First-principles data

We ran r²SCAN on C on Si's site next to interstitial H in beta-Si3N4 (space group P63/m) (in its lowest form at each charge) (remark: not checked against measurements) and found that its Ω_rel for q = +1 with E_F at the valence-band maximum is -2.9 Å3, its charge-state +1 relaxation volume, Fermi level pinned to the conduction band edge is -0.6 Å3, its slope of defect formation energy vs. (001) biaxial tensile strain, charge state +1, Fermi level at VBM is -76 meV/%, its strain derivative of the defect formation energy for uniaxial stress along [100] (tensile strain positive), charge state +1, E_F at the VBM, minimum over defect orientations is -76 meV/% and its max. dE_f/dε over orientations (uniaxial stress ∥ [100], tensile ε > 0, q = +1, E_F = E_VBM) is 77 meV/%.
We ran PBE0-D3(BJ)//ωB97X-D3(BJ) on the gas-phase electron–InCl2(OSiH3) collision process yielding the InCl(OSiH3)⁺ fragment ion, a neutral Cl atom and 2 free electrons (remark: not checked against measurements) and found that its E_th (thermochemical, 0 K) is 11.53 eV.
We ran LAK on r2SCAN geometries on a Ga atom (bonded to 4 O; 2.68 Å from the defect) at an O vacancy holding one H (charge +1; as H on metal; the missing O was bonded to 1 In and 2 Ga; nearest metals Zn at 2.0 Å, In at 2.3 Å, Ga at 2.7 Å, Ga at 3.1 Å and Ga at 3.4 Å) in amorphous In-Ga-Zn oxide (In:Ga:Zn = 1:4:1) (remark: such values missed their lab check; a learned potential made the glass; includes a lasting rearrangement of the glass) and found that its C_Q(⁷¹Ga) is 19.0 MHz.
We ran CCSD(T)//ωB97X-D3(BJ) on the gas-phase dissociative electron attachment e⁻ + Al(acac) → Al⁻ + acac (acac: acetylacetonato) (remark: not checked against measurements) and found that its E_th (thermochemical, 0 K) is 4.73 eV.
When anti-NiAs-type RhB ((10-11) top surface, current in that plane and perpendicular to [-12-10], single crystal with fully diffuse surfaces) is calculated with r2SCAN + a Boltzmann size-effect model (remark: not checked against measurements; its bulk resistivity comes from a calculation that missed its lab check), the electrical resistivity at T = 295 K for a square cross-section interconnect line with 5 nm width is 38.8 micro-ohm cm, the electrical resistivity at T = 295 K for a square cross-section interconnect line with 10 nm width is 22.7 micro-ohm cm and the electrical resistivity at T = 295 K for a square cross-section interconnect line with 20 nm width is 14.5 micro-ohm cm.
When interstitial O in wurtzite GaN (space group P63mc) (net spin 1 μB at charge +1 and 0 μB at charge 0) is calculated with HISS (remark: the same atoms are lower as another defect; other motions may carry the capture; such barriers missed their lab check, and real ones can be far lower), the nonradiative electron capture barrier in the Marcus approximation, charge state +1 before capture is 0.36 eV.
We ran rev-vdW-DF2//r2SCAN+rVV10 on the reaction Br* + H* → HBr(g) (recombinative desorption) at neighbouring atoms of two dimers in one row (Ge-Br and Ge-H) on otherwise clean silicon (001)-(2×1) surface (2.36 nm² cell) (remark: not checked against measurements; a state with two lone dangling bonds may have a lower, spin-polarized form) and found that its reaction energy with products at infinite separation is 1.54 eV.
We ran rev-vdW-DF2 on the reaction TiI4* + SiI3* → TiI3* + SiI4* on Si-terminated TiSi(210) (axes b < c < a) (remark: close to its periodic image, so may depend on the cell's size; a lower path, on which other bonds change too, may exist; a much lower path may exist) and found that its breaking Ti-I bond distance at the TS is 3.41 Å, its length of the forming I-Si bond in the transition state is 2.73 Å, its magnitude of the TS imaginary frequency with the slab atoms held fixed is 32 cm⁻¹, its net charge on the adsorbate at the saddle point (Bader partitioning) is -0.70 e and its ZPE(TS) − ZPE(reactant state) is 0.01 eV.
When a Ga atom (bonded to 5 O at 1.86 to 2.15 Å) in In-Ga-Zn oxide (amorphous, 2:1:2 metal atomic ratio) (defect-free, quenched sample 2) is calculated with HSE06 on r2SCAN geometries (remark: such values missed their lab check; a learned potential made the glass), the C_Q(⁷¹Ga) is 6.9 MHz.
We ran r2SCAN+rVV10 on Cr on the Al site at the 180° domain boundary on the (10-10) plane in wurtzite AlN (the zigzag inversion boundary IDB*, charge 0, one defect per 93 Å² of wall) and found that its shortest Cr bond length at the most stable site at the domain wall is 1.95 Å, its net Bader charge of Cr at its preferred position at the wall is 1.58 e, its magnetic moment of Cr (at its best place at the wall) is 2.61 μB, its distance from Cr to its nearest bonded neighbour in the preferred domain is 1.95 Å, its Q_B(Cr), lower-energy domain is 1.59 e and its magnetic moment of Cr (in its preferred domain) is 2.60 μB.
When the V_Sc–F complex in Al3Sc (space group Pm-3m, #221) is calculated with r²SCAN (remark: not checked against measurements), the common logarithm of the vacancy content per matrix atom that puts half of the F in F–vacancy complexes at 100 °C is -13.1, the common logarithm of the vacancy content per matrix atom that puts half of the F in F–vacancy complexes at 400 °C is -7.5 and the common logarithm of the vacancy content per matrix atom that puts half of the F in F–vacancy complexes at 800 °C is -4.8.
When a freestanding (100)-oriented tetragonal Hf0.5Zr0.5O2 (P42/nmc) thin film with a thickness of 8 cation layers (indexed on a 3.6 × 3.6 × 5.2 Å cell, Hf and Zr in alternate planes, at +1.5% biaxial strain, bare) is calculated with HSE06 on r2SCAN+rVV10 geometries (remark: not checked against measurements), the energy of the bulk counterpart under the same strain above the strain-free bulk P21/c phase is 136.4 meV per cation.
We ran transition-state theory on optB88-vdW//r2SCAN+rVV10 on bis(ethylcyclopentadienyl)ruthenium adsorbed on a full inhibitor layer of butylphosphonic acid (bound by BuPO3H2 + OH* → PC4H10O3* + H2O; 4.7 per nm²), less one molecule per cell, on amorphous Ta2O5 with 4.7 OH per 100 Å² of surface (1.27 nm² cell, gas at 10 Pa) (remark: not checked against measurements; one patch of a glass that a learned potential made; the reference layer relaxed to a lower form; the slab has a lower form; with estimated vibrations) and found that its log10 of the equilibrium fractional coverage by the intact molecule at 250 °C, ignoring reactions is -5.4.
When the gas-phase dissociative ionization e⁻ + CuCp(C2H4) → CuCp + C2H4⁺ + 2 e⁻ is calculated with B2GP-PLYP-D3(BJ)//ωB97X-D3(BJ) (remark: not checked against measurements), the E_th (thermochemical, 0 K) is 12.17 eV.
When interstitial Ag in α-quartz SiO2 (space group P3221) (net spin 1 μB at charge 0 and 0 μB at charge -1, in a metastable form at charge -1) is calculated with DD-r2SCAN (remark: one charge is never the lowest (negative U); such values missed their lab check), the relaxation energy in charge state 0, from the equilibrium geometry of charge state -1 is 1.46 eV, the Huang–Rhys factor S for relaxation in charge state 0 from the geometry of charge state -1 is 38, the effective mode energy in charge state 0, one-dimensional 0/-1 configuration coordinate is 32 meV, the relaxation energy in charge state -1, from the equilibrium geometry of charge state 0 is 1.51 eV, the Huang–Rhys factor S for relaxation in charge state -1 from the geometry of charge state 0 is 36 and the effective mode energy in charge state -1, one-dimensional 0/-1 configuration coordinate is 36 meV.
We ran r²SCAN on an O atom (bonded to 2 Ga and 1 Zn; 2.93 Å from the defect) at an O vacancy (charge 0; the missing O was bonded to 2 Ga and 1 Zn; nearest metals Ga at 1.5 Å, Ga at 1.8 Å, Ga at 3.2 Å, Zn at 3.3 Å and Zn at 3.4 Å) in In-Ga-Zn oxide (amorphous, 1:1:2 metal atomic ratio) (remark: not checked against measurements; a learned potential made the glass; includes a lasting rearrangement of the glass; with the core hole its sign may differ) and found that its O 1s binding energy shift without final-state effects, relative to the O average in the defect-free film is -0.37 eV and its initial-state O 1s core-level binding energy shift relative to the same atom in the defect-free structure is 0.35 eV.
We ran transition-state theory on r2SCAN on r2SCAN+rVV10 geometries on one Cl2 molecule in BPSG oxide with atomic ratios B/Si = 3/14 and P/Si = 2/14 (simulation cell Si28B6P4O75) (remark: not checked against measurements; the glass is a bond-switching model; uncertain by an order of magnitude or more; a real film may be far more permeable; in some cells a lower path may be missing) and found that its log10 permeability in mol/(m s Pa) at 200 °C (dilute-gas limit, median of 5 cells) is -36.9, its log10 permeability in mol/(m s Pa) at 400 °C (dilute-gas limit, median of 5 cells) is -30.7 and its log10 permeability in mol/(m s Pa) at 900 °C (dilute-gas limit, median of 5 cells) is -24.3.
When phosphorus-doped 4H-SiC (P6_3mc) with [P_C] = 7.6×10²⁰ cm⁻³ (1.56% of that sublattice) (periodic array of neutral dopants, site beside 4 Si (hexagonal), at the undoped r2SCAN lattice, site symmetry 3m, no spin-orbit coupling) is calculated with HSE06 on r2SCAN geometries (remark: not checked against measurements), the calculated intrinsic band gap of the host material is 3.136 eV.
When the recoil ejection of O from the surface of adsorbate-free monoclinic HfO2(-111) (kick along the outward normal to the O atom, which has 3 O-Hf bonds to the surface and lies 0.46 Å below the highest atom, 1.31 nm² cell at 0 K) is calculated with RPBE on r2SCAN geometries (remark: not checked against measurements), the unrelaxed binding energy of O (cost of removal as a neutral atom, all atoms fixed) is 9.01 eV.
When a Zn atom (bonded to 4 O; 3.93 Å from the defect) at an O vacancy (charge +2; the missing O was bonded to 2 In, 1 Ga and 1 Zn; nearest metals In at 2.3 Å, In at 2.3 Å, Zn at 2.5 Å, Ga at 2.9 Å and In at 3.3 Å) in In-Ga-Zn oxide (amorphous, 5:1:3 metal atomic ratio) is calculated with r²SCAN (remark: not checked against measurements; a learned potential made the glass; the structure isn't a minimum in HSE06; includes a lasting rearrangement of the glass; without the cell's charged background, about 0.2 eV higher per unit of positive charge; with the core hole its sign may differ), the Zn 1s binding energy shift without final-state effects, relative to the Zn average in the defect-free film is -0.16 eV and the initial-state Zn 1s core-level binding energy shift relative to the same atom in the defect-free structure is -0.16 eV.
When the reaction MoCl5 → MoCl4* + Cl* at a full inhibitor layer of acetylacetone (enol) (bound by Hacac → C5H7O2* + ½ H2; 3.4 per nm²) on clean TiN (100) facet (1.78 nm² cell, gas at 10 Pa) is calculated with transition-state theory on r2SCAN+rVV10 (remark: not checked against measurements; a product has no bond to the surface, and might desorb; each molecule is taken to wait as the bound ion; the adsorbed precursor is ionized, so this holds only at about one per cell; the product can fall back, so it assumes a further step that takes 1 s; with estimated vibrations), the log10 of the net rate per site in s⁻¹ at 250 °C, ignoring competing reactions is -4.5, the log10 of the net rate per site in s⁻¹ at 400 °C, ignoring competing reactions is -3.9 and the log10 of the net rate per site in s⁻¹ at 550 °C, ignoring competing reactions is -3.6.
When AlN (wurtzite), Mg content 16.7% and Ta content 8.33% of cation sites (stress-free, one quasi-random Al36Mg8Ta4N48 cell) is calculated with r2SCAN+rVV10 (remark: this method missed its lab check), the basal-plane high-frequency permittivity ε_∞,11, 3 ∥ c is 4.57 and the optical dielectric constant along the c-axis is 4.82.
We ran HSE06 on Ir substitutional at the Pt site of freestanding single-layer 1T-PtSe2 (remark: such values missed their lab check) and found that its (+/0) CTL above the VBM is -0.20 eV, its (+/0) CTL below the CBM is 2.18 eV, its (+1/0) charge transition level relative to the vacuum level is -6.33 eV, its (0/−) CTL above the VBM is 0.60 eV, its (0/−) CTL below the CBM is 1.38 eV and its (0/-1) charge transition level relative to the vacuum level is -5.53 eV.
We ran RPBE on the (31-44) TB in h.c.p. Re (remark: the same calculation in r2SCAN missed its lab check; may depend on the cell's size) and found that its grain boundary energy per unit area is 1.613 J/m².
We ran r²SCAN on an interstitial Sb in organosilicate glass (SiCOH) with CH2 making up a quarter of the inter-silicon bridges (charge +3, mean over cells' lowest sites) (remark: the glass is a bond-switching model) and found that its Sb Bader charge is 1.82 e and its spin moment of the whole cell (N↑ − N↓) is 0 μ_B.
When strontium-doped ZrO2 in the polar Pca2_1 phase, Sr on 6.25% of cation sites with compensating V_O on 3.12% of O sites ((001) film at 0% biaxial strain, one quasi-random Zr30Sr2O62 cell) is calculated with r²SCAN (remark: not checked against measurements), the unit-cell edge length a is 5.310 Å, the b lattice parameter is 5.079 Å and the cell length c is 5.149 Å.
We ran HSE06 on wurtzite BeO with 8.33% Mg on the cation sublattice (stress-free, one quasi-random Be44Mg4O48 cell, single domain) (remark: not checked against measurements) and found that its elastic stiffness constant C11 is 411 GPa, its elastic stiffness constant C12 is 131 GPa, its elastic stiffness constant C13 is 106 GPa, its elastic stiffness constant C33 is 417 GPa and its elastic stiffness constant C44 is 133 GPa.
When the reaction [CH3][N]1[SiH]2[N]([CH3])[C]12[CH3]* → cyclo[C(CH3)(NCH3)N(CH3)SiH]* on Ir(111) is calculated with harmonic transition-state theory on optB88-vdW//rev-vdW-DF2 (remark: the same calculation in rev-vdW-DF2 missed its lab check on barriers; it probably has a faster way to split; further bonds break past the saddle), the log10 of the probability of reaction per surface impingement from the gas at 300 °C is 0.0.
We ran HISS + transition-state theory with r2SCAN prefactors on H_i in a-In-Zn-O (In:Zn = 5:1) (remark: a learned potential made the glass; the activation energy is too high, to judge by measurements) and found that its inter-sample standard deviation of the diffusivity activation energy, charge state +1, between 100 and 400 °C is 0.14 eV.
We ran HSE06 (partly with r2SCAN force constants) + T-matrix and Boltzmann transport on a Sn atom occupying an As lattice site in zinc blende BAs (charge -1, no free-carrier scattering, 1e20 defects/cm³) (remark: the same calculation in r2SCAN missed its lab check on dopants that give free carriers) and found that its κ_L (300 K, defect mass perturbation only) is 249 W/mK and its LTC at 300 K with the defect modelled solely by changes in interatomic force constants is 473 W/mK.
We ran transition-state theory on r2SCAN+rVV10 on (cyclopentadienyl)tris(dimethylamido)hafnium adsorbed on a full inhibitor layer of hexafluoroacetylacetone (enol) (bound by Hhfac → C5HO2F6* + ½ H2; 2.5 per nm²), less one molecule per cell, on clean Ru(0001) (1.57 nm² cell, gas at 10 Pa) (remark: not checked against measurements; with estimated vibrations) and found that its log10 of the equilibrium fractional coverage by the intact molecule at 250 °C, ignoring reactions is 0.0.
When gaseous InMe2(NH3) (name: amminedimethylindium) is calculated with ωB97M-V//ωB97X-D3(BJ), the rms radius of the added electron's orbital after fragmentation of the anion is 2.3 Å.